DFT results

When Rh5InGa4 [P4/mmm] is calculated with DFT (r2SCAN), the reflectance (450 nm) is 46 %, the reflectance (550 nm) is 47 %, the reflectance (633 nm) is 46 % and the reflectance (650 nm) is 46 %.
When Ni<sub>2</sub>LaSb<sub>2</sub> [P4/nmm] is calculated with DFT (r2SCAN), the reflectance (450 nm) is 41 %, the reflectance (550 nm) is 48 %, the reflectance (633 nm) is 50 % and the reflectance (650 nm) is 50 %.
When AlPd<sub>4</sub>Sc<sub>5</sub> [P4/mmm] is calculated with DFT (r2SCAN), the reflectance (450 nm) is 31 %, the reflectance (550 nm) is 46 %, the reflectance (633 nm) is 55 % and the reflectance (650 nm) is 56 %.
We ran DFT (r2SCAN) on Zn<sub>3</sub>Pt<sub>4</sub>ScSr<sub>2</sub> [P-4m2] and found that its reflectance (450 nm) is 45 %, its reflectance (550 nm) is 55 %, its reflectance (633 nm) is 56 % and its reflectance (650 nm) is 57 %.
We ran DFT (r2SCAN) on HfTiPd [P4/nmm] and found that its reflectance (450 nm) is 52 %, its reflectance (550 nm) is 57 %, its reflectance (633 nm) is 65 % and its reflectance (650 nm) is 65 %.
We ran DFT (r2SCAN) on LaMg2InSn [Cmcm] and found that its reflectance (450 nm) is 59 %, its reflectance (550 nm) is 63 %, its reflectance (633 nm) is 65 % and its reflectance (650 nm) is 65 %.
When IrRh<sub>2</sub>RuLa<sub>6</sub> [R3] is calculated with DFT (r2SCAN), the reflectance (450 nm) is 51 %, the reflectance (550 nm) is 49 %, the reflectance (633 nm) is 50 % and the reflectance (650 nm) is 51 %.
When MgScSb [P4/nmm] is calculated with DFT (r2SCAN), the reflectance (450 nm) is 41 %, the reflectance (550 nm) is 47 %, the reflectance (633 nm) is 42 % and the reflectance (650 nm) is 41 %.
We ran DFT (r2SCAN) on NbAuB [Cmcm] and found that its reflectance (450 nm) is 45 %, its reflectance (550 nm) is 51 %, its reflectance (633 nm) is 52 % and its reflectance (650 nm) is 53 %.
When La2CCl [R-3m] is calculated with DFT (r2SCAN), the reflectance (450 nm) is 21 %, the reflectance (550 nm) is 19 %, the reflectance (633 nm) is 24 % and the reflectance (650 nm) is 24 %.
We ran DFT (r2SCAN) on TiZrCSb [P-3m1] and found that its reflectance (450 nm) is 42 %, its reflectance (550 nm) is 52 %, its reflectance (633 nm) is 53 % and its reflectance (650 nm) is 54 %.
We ran DFT (r2SCAN) on Cu<sub>3</sub>Pd<sub>2</sub>Eu [P6/mmm] and found that its reflectance (450 nm) is 50 %, its reflectance (550 nm) is 54 %, its reflectance (633 nm) is 57 % and its reflectance (650 nm) is 58 %.